gaseous WCl(OH), name: chloro(hydroxo)tungsten by binary-encounter-Bethe (BEB) theory on G0W0 levels//ωB97X-D3(BJ) (remark: not checked against measurements; a ground state's spin is unsure) → total electron-impact ionization cross section at 8 eV 0.168 Å², total electron-impact ionization cross section at 10 eV 0.894 Å², total electron-impact ionization cross section at 12 eV 1.72 Å², total electron-impact ionization cross section at 15 eV 3.38 Å², total electron-impact ionization cross section at 20 eV 6.02 Å², total electron-impact ionization cross section at 30 eV 9.20 Å²
gaseous AlH(NiPr2), name: (diisopropylamido)hydridoaluminium by binary-encounter-Bethe (BEB) theory on G0W0 levels//ωB97X-D3(BJ) (remark: not checked against measurements) → total electron-impact ionization cross section at 8 eV 0.0845 Å², total electron-impact ionization cross section at 10 eV 0.768 Å², total electron-impact ionization cross section at 12 eV 1.58 Å², total electron-impact ionization cross section at 15 eV 4.17 Å², total electron-impact ionization cross section at 20 eV 9.73 Å², total electron-impact ionization cross section at 30 eV 17.4 Å²
gaseous SrF, name: strontium monofluoride by binary-encounter-Bethe (BEB) theory on G0W0 levels//ωB97X-D3(BJ) (remark: not checked against measurements) → total electron-impact ionization cross section at 8 eV 1.62 Å², total electron-impact ionization cross section at 10 eV 2.60 Å², total electron-impact ionization cross section at 12 eV 3.22 Å², total electron-impact ionization cross section at 15 eV 4.16 Å², total electron-impact ionization cross section at 20 eV 5.14 Å², total electron-impact ionization cross section at 30 eV 5.91 Å²
gaseous Cr(C6H6)(CO)2, name: (benzene)dicarbonylchromium by binary-encounter-Bethe (BEB) theory on Hartree-Fock orbitals with an ωB97M-V threshold (remark: not checked against measurements; a ground state's spin is unsure) → total electron-impact ionization cross section at 8 eV 0.497 Å², total electron-impact ionization cross section at 10 eV 1.13 Å², total electron-impact ionization cross section at 12 eV 1.90 Å², total electron-impact ionization cross section at 15 eV 3.37 Å², total electron-impact ionization cross section at 20 eV 6.83 Å², total electron-impact ionization cross section at 30 eV 13.1 Å²
gaseous Y(NHMe)3, name: tris(methylamido)yttrium by binary-encounter-Bethe (BEB) theory on Hartree-Fock orbitals with an ωB97M-V threshold (remark: not checked against measurements) → total electron-impact ionization cross section at 8 eV 0.0187 Å², total electron-impact ionization cross section at 10 eV 0.682 Å², total electron-impact ionization cross section at 12 eV 1.73 Å², total electron-impact ionization cross section at 15 eV 3.78 Å², total electron-impact ionization cross section at 20 eV 8.17 Å², total electron-impact ionization cross section at 30 eV 14.2 Å²
gaseous Hf(NMe2)3(OAc), name: (acetato)tris(dimethylamido)hafnium by binary-encounter-Bethe (BEB) theory on G0W0 levels//ωB97X-D3(BJ) (remark: not checked against measurements) → total electron-impact ionization cross section at 8 eV 0.0408 Å², total electron-impact ionization cross section at 10 eV 1.09 Å², total electron-impact ionization cross section at 12 eV 2.53 Å², total electron-impact ionization cross section at 15 eV 6.14 Å², total electron-impact ionization cross section at 20 eV 14.6 Å², total electron-impact ionization cross section at 30 eV 26.8 Å²
gaseous RhCp(CO)2, name: dicarbonyl(cyclopentadienyl)rhodium by binary-encounter-Bethe (BEB) theory on G0W0 levels//ωB97X-D3(BJ) (remark: not checked against measurements) → total electron-impact ionization cross section at 8 eV 0.0853 Å², total electron-impact ionization cross section at 10 eV 0.748 Å², total electron-impact ionization cross section at 12 eV 2.04 Å², total electron-impact ionization cross section at 15 eV 4.23 Å², total electron-impact ionization cross section at 20 eV 8.96 Å², total electron-impact ionization cross section at 30 eV 16.2 Å²
gaseous Ni(vtms)(CO)3, name: tricarbonyl(vinyltrimethylsilane)nickel by binary-encounter-Bethe (BEB) theory on Hartree-Fock orbitals with an ωB97M-V threshold (remark: not checked against measurements; its ionization threshold is unsure) → total electron-impact ionization cross section at 8 eV 0.0329 Å², total electron-impact ionization cross section at 10 eV 0.235 Å², total electron-impact ionization cross section at 12 eV 0.625 Å², total electron-impact ionization cross section at 15 eV 1.96 Å², total electron-impact ionization cross section at 20 eV 6.35 Å², total electron-impact ionization cross section at 30 eV 14.5 Å²